Computed values

## AlCa3N3 in P2_1/c
r2SCAN shifted to the HSE06 gap results
refractive index at 589 nm (at 16° from a): 2.33
refractive index at 589 nm (at 12° from c): 2.35
refractive index at 589 nm (along b): 2.36

## BaRb2P4O12 in I-4
r2SCAN shifted to the HSE06 gap results
refractive index at 589 nm (across c): 1.55
refractive index at 589 nm (along c): 1.56

## RbNa3Ag2Bi2 in Pm
r2SCAN shifted to the HSE06 gap + SOC results
refractive index at 589 nm (along b): 3.41
refractive index at 589 nm (at 20° from a): 3.00
refractive index at 589 nm (at 31° from c): 4.38

## C10H8CoN8O2 in P-1
r2SCAN+rVV10 shifted to the HSE06 gap results
refractive index at 589 nm (at 34° from a): 1.66
refractive index at 589 nm (at 39° from b): 1.79
refractive index at 589 nm (at 29° from c): 2.27

## WCeCa2O6 in R-3
r2SCAN+U shifted to the HSE06 gap results
refractive index at 589 nm (across c): 2.09
refractive index at 589 nm (along c): 2.20

## ZnCaBaSe3 in Cmcm
r2SCAN+rVV10 shifted to the HSE06 gap results
refractive index at 589 nm (along a): 2.49
refractive index at 589 nm (along b): 2.47
refractive index at 589 nm (along c): 2.48

## PuY3Tl4Se8 in R-3m
r2SCAN+rVV10 shifted to the HSE06 gap results
refractive index at 589 nm (across c): 2.79
refractive index at 589 nm (along c): 2.82

## yttrium metaphosphate (YP3O9) in C222_1
r2SCAN shifted to the HSE06 gap results
refractive index at 589 nm (along a): 1.65
refractive index at 589 nm (along b): 1.64
refractive index at 589 nm (along c): 1.61

## C10H8Br2CdN2 in Pban
r2SCAN+rVV10 shifted to the HSE06 gap results
refractive index at 589 nm (along a): 2.04
refractive index at 589 nm (along b): 1.96
refractive index at 589 nm (along c): 1.68

## Ba2MgAsP in Cmc21
r2SCAN+rVV10 shifted to the HSE06 gap results
refractive index at 589 nm (along a): 3.35
refractive index at 589 nm (along b): 3.36
refractive index at 589 nm (along c): 3.47

## ErLiS2 in R-3m
r2SCAN shifted to the HSE06 gap results
refractive index at 589 nm (across c): 2.45
refractive index at 589 nm (along c): 2.34

## KLi2Bi3S6 in C2/m
r2SCAN shifted to the HSE06 gap results
refractive index at 589 nm (at 32° from a): 2.94
refractive index at 589 nm (at 45° from c): 3.24
refractive index at 589 nm (along b): 3.28